{"compound": "SrMg2Pt", "space_group": "R3m", "system": "(11-20) surface, 13.8 Å film", "method": "r²SCAN", "remark": "doubtful", "DOS within ~0.2 eV of E_F [states/eV per atom]": 0.533}
{"compound": "fluorite-type NpH₂", "system": "(111) face, 5.9 Å thick layer", "method": "r²SCAN", "remark": "not the ground state", "DOS within ~0.2 eV of E_F [states/eV per atom]": 0.632, "spin polarization near the Fermi level [%]": 82.36, "maximum atom-resolved spin moment [μB]": 3.118}
{"compound": "hexagonal GdPt₂In", "space_group": "P6₃/mmc, hexagonal", "system": "(10-10) face, 7.9 Å thick layer", "method": "HSE06", "DOS within ~0.2 eV of E_F [states/eV per atom]": 0.391, "spin polarization near the Fermi level [%]": -0.02, "maximum atom-resolved spin moment [μB]": 7.155}
{"compound": "Hf2AlC MAX phase", "space_group": "P63/mmc", "method": "HSE06", "DOS within ~0.2 eV of E_F [states/eV per atom]": 0.238}
{"compound": "orthorhombic Mn₆FeCo₅", "space_group": "Immm, orthorhombic", "system": "(001) face, 5.9 Å thick layer", "method": "HISS", "DOS within ~0.2 eV of E_F [states/eV per atom]": 0.170, "spin polarization near the Fermi level [%]": 49.35, "maximum atom-resolved spin moment [μB]": 4.001}
{"compound": "cubic ScZrNi₂", "space_group": "Fm-3m, cubic", "method": "r2SCAN+rVV10", "DOS within ~0.2 eV of E_F [states/eV per atom]": 0.804, "mean magnitude of the group velocity on the Fermi surface [10⁵ m/s]": 4.151}
{"compound": "NiAg2Zn5", "space_group": "I4/mmm", "system": "(100) surface, 4.0 Å film", "method": "PBEsol", "DOS within ~0.2 eV of E_F [states/eV per atom]": 0.422}
{"compound": "monoclinic Mg₂Ga₂Al₃", "space_group": "C2/m, monoclinic", "system": "(100) face, 9.4 Å thick layer", "method": "r²SCAN", "DOS within ~0.2 eV of E_F [states/eV per atom]": 0.235}
{"compound": "orthorhombic NbTe₃", "space_group": "Cmcm, orthorhombic", "system": "two-dimensional structure, N = 2 layers", "method": "r2SCAN+D3(BJ)", "DOS within ~0.2 eV of E_F [states/eV per atom]": 0.414}
{"compound": "tetragonal TiVAl₂", "space_group": "P4/mmm, tetragonal", "system": "(110) face, 7.7 Å thick layer", "method": "HSEsol", "DOS within ~0.2 eV of E_F [states/eV per atom]": 0.457}
{"compound": "tetragonal Ni₄Si", "space_group": "I4/m, tetragonal", "system": "(110) face, 7.7 Å thick layer", "method": "r²SCAN", "DOS within ~0.2 eV of E_F [states/eV per atom]": 1.200}
{"compound": "Ru3Co", "space_group": "P63/mmc", "system": "(0001) surface, 4.2 Å film", "method": "PBEsol", "DOS within ~0.2 eV of E_F [states/eV per atom]": 1.322, "spin polarization near the Fermi level [%]": -26.61, "maximum atom-resolved spin moment [μB]": 0.780}
{"compound": "hexagonal Au₂Sb", "space_group": "P6₃/mmc, hexagonal", "system": "(0001) face, 17.1 Å thick layer", "method": "r2SCAN+SOC", "DOS within ~0.2 eV of E_F [states/eV per atom]": 0.449}
{"compound": "Y₃Ag₈", "system": "thin film exposing the (001) face, t_film ≈ 11 Å, surface ∥ parent {210}_cubic", "method": "r²SCAN", "DOS within ~0.2 eV of E_F [states/eV per atom]": 0.521}
{"compound": "tetragonal CoGaGe", "space_group": "P4/nmm, tetragonal", "method": "HSE06", "DOS within ~0.2 eV of E_F [states/eV per atom]": 0.241, "spin polarization near the Fermi level [%]": -3.05, "maximum atom-resolved spin moment [μB]": 0.941}
{"compound": "rhombohedral LaIrAl₂", "space_group": "R3m, rhombohedral", "method": "LDA", "DOS within ~0.2 eV of E_F [states/eV per atom]": 0.707, "mean magnitude of the group velocity on the Fermi surface [10⁵ m/s]": 3.705}